Mo(110) (bare) versus SiOCH, represented by methylated amorphous SiO₂ with 2.8 Si–CH₃ and 1.4 OH per nm², initial uptake of bis(ethylcyclopentadienyl)ruthenium after the inhibitor 3-hexyne (100 Pa; a full layer wherever it stays), precursor at 10 Pa by transition-state theory on rev-vdW-DF2//r2SCAN+rVV10 (no better than guessing on published processes) (remark: this method missed its lab check on sticking probabilities; first steps on ideal surfaces, not a film's selectivity; one patch of a glass that a learned potential made; the slab may have a lower form; this approach missed its lab check on selectivity; uptake on Mo(110) is rough; uptake on SiOCH may be too high) -> log10 of the uptake rate on Mo(110) over that on SiOCH (250 °C) 0.5, log10 of the uptake rate on Mo(110) over that on SiOCH (350 °C) -0.3